Task: estimate the r2SCAN+rVV10 result for the reaction Al(CH3)3(g) → Al(CH3)2* + CH3* (dissociative adsorption; Al(CH3)2 goes to the N atom and CH3 to the In atom) at two bonded surface atoms (bare In and bare N) on InN(10-10) surface without adsorbates (surface supercell of 1.61 nm²).
Answer: length of the new Al-N bond in the product 1.82 Å and length of the new C-In bond in the product 2.17 Å

Q: What does r2SCAN+rVV10 give for the reaction O-AlMe(OiPr)* + NH3 → O-Al(NH2)(OiPr)* + CH4 (co-reactant's ligand exchange; following O-H* + AlMe2(OiPr) → O-AlMe(OiPr)* + CH4; the grafted Al is bonded to one O and one OH of the surface) on α-cristobalite SiO2(101) with single silanols (one OH per surface Si) at 4.9 per nm² (surface supercell of 1.63 nm²)?
A: The length of the new Al-N bond in the product is 1.83 Å.

Task: estimate the r2SCAN+rVV10 result for the reaction AlCH3(g) + NH2* → NH(AlH(CH3))* (insertion in a surface bond) at a surface Ga atom on H/GaN(0001), with the reaction site excluded from the H coverage (H coverage of 3/4 monolayer, adjacent Ga-H group, surface supercell of 1.05 nm²) (remark: the surface rearranged as it relaxed).
Answer: length of the new Al-N bond in the product 1.78 Å and length of the new Al-H bond in the product 1.82 Å

Q: What does r2SCAN+rVV10 give for the reaction OH* + pyrrole → NC4H4* + H2O on amorphous Al2O3 with 7.2 OH per nm² (1.11 nm² cell) (remark: one patch of a glass that a learned potential made; other bonds change too; the slab has a lower form)?
A: The length of the new Al-N bond in the product is 1.96 Å.

Task: estimate the r2SCAN+rVV10 result for the reaction N-AlMe(OiPr)* + NH3 + NH3 → N-Al(NH2)(OiPr)* + CH4 + NH3 (co-reactant's ligand exchange; following N-H* + AlMe2(OiPr) → N-AlMe(OiPr)* + CH4; the grafted Al is bonded to one N and one NH2 of the surface) on NH2/H-terminated AlN(10-10), with one NH2 per surface Al and one H per surface N (surface supercell of 0.93 nm²).
Answer: length of the new Al-N bond in the product 1.80 Å

Task: estimate the r2SCAN+rVV10 result for the reaction N-H* + AlH3(NMe3) → N-AlH2(NMe3)* + H2 (AlH3(NMe3) = trihydrido(trimethylamine)aluminium) on a-Si3N4 with 4.3 NH2/nm² and 4.3 NH/nm² (supercell area of 1.16 nm²) (remark: its edge-sharing tetrahedra may be unusually reactive; one patch of a glass that a learned potential made; the slab has a lower form).
Answer: length of the new Al-N bond in the product 1.82 Å